Calculated properties

* LaPt3B (space group P6/mmm): PET-OMat-S (machine-learned potential) (remark: without LO-TO splitting) highest-frequency Γ mode without LO–TO splitting 520 cm⁻¹
* trigonal In5Ga3Se6S2 (space group P3m1), +0.8% uniaxial strain parallel to [0001]: r²SCAN+rVV10 theoretical band gap 1.0 eV
* hexagonal RbO (space group P-62m): HSE06@PBE theoretical E_g^dir 3.946 eV
* rhombohedral GeBiSbTe4 (space group R3m), -0.8% uniaxial strain parallel to [1-100]: DFT-LDA theoretical band gap 0.0 eV; vs measured: unstrained GeBiSbTe4 (trigonal, R-3m): band gap 0.2 eV
* half-Heusler ZrCoSb: DFT (PBE) ΔE_f -0.7 eV/atom
* FeCuIr4Se8 (space group F-43m): DFT (PBEsol) (remark: not the ground state) density of electronic states g(E) within roughly 0.4 eV on either side of the Fermi level 0.490 states/eV per atom, spin polarization around the Fermi energy -16.82 %, maximum local spin moment 2.941 μ_B
* TiCl3, sheet: PW91 maximum local spin moment 0.801 μ_B
* orthorhombic TiNiSi, +3% biaxial strain in (100), no Poisson relaxation: DFT-LDA density of electronic states g(E) within roughly 0.4 eV on either side of the Fermi level 0.642 states/eV per atom